First-principles data

| Compound | Symmetry | System | Functional | Remark | Result | lab value |
|---|---|---|---|---|---|---|
| ordered PtS0.5Se1.5 | - | Te-for-Se substitution (site 2 of 2) in a sheet, 1 out of 12 | r2SCAN | - | calculated max. energy gap near EF 1.544 eV; calculated gap between the highest occupied and lowest unoccupied levels 1.544 eV | - |
| HfTaS2Se2 | - | Ti-for-Hf substitution in a sheet, 1 out of 6 | HISS | doubtful: the cell isn't fully relaxed | calculated max. energy gap near EF 0.763 eV; calculated gap between the highest occupied and lowest unoccupied levels 0.763 eV | - |
| Zr3GeO8 | I-42m | - | PBE0 | - | calculated max. energy gap near EF 6.530 eV; calculated gap between the highest occupied and lowest unoccupied levels 6.530 eV | - |
| CsKAgSb | Ama2 | neutral K vacancy, calculated in a cell of 32 atoms | HSE06 | - | calculated max. energy gap near EF 1.501 eV; calculated gap between the highest occupied and lowest unoccupied levels 0.000 eV; largest on-site spin moment 0.140 μB | - |
| cristobalite-like GeSe2 | I-42d | Ta substituting for Ge, 1 in 10 | LDA | doubtful: the moment doesn't fit the electron count, so bands are partly filled on this k-mesh | calculated max. energy gap near EF 0.723 eV; calculated gap between the highest occupied and lowest unoccupied levels 0.000 eV | undoped GeSe2 (amorphous): optical gap = 2.2 eV (optical absorption) |
| Ba2InO3Br | P4/nmm | - | DD-RSH-CAM | - | calculated max. energy gap near EF 4.584 eV; calculated gap between the highest occupied and lowest unoccupied levels 4.584 eV | - |
| Cu2BiInSe4 | I-42m | Cd-for-Bi substitution, 1 out of 4 | HSE06+SOC | doubtful: the cells may be in different spin or electronic states, so their differences needn't come from the stated change | calculated max. energy gap near EF 0.777 eV | - |
| B-Nb2O5 | C2/c | Rh-for-Nb substitution, 1 out of 8 | r²SCANh | - | calculated max. energy gap near EF 1.581 eV; calculated gap between the highest occupied and lowest unoccupied levels 1.581 eV; cell spin magnetic moment 2 μB; largest on-site spin moment 0.783 μB | undoped Nb2O5 (U3O8 type): band gap = 3.3 eV |